First-principles data

- Na3ScIr2O9 (P-3m1): r²SCAN theoretical density 6.01 g/cm³, cohesive energy Ec 4.72 eV/atom
- cubic calcium nitride hydride (Ca2NH) (Fd-3m): r²SCAN theoretical density 2.48 g/cm³, energy relative to competing phases -44 meV/atom, cohesive energy Ec 3.77 eV/atom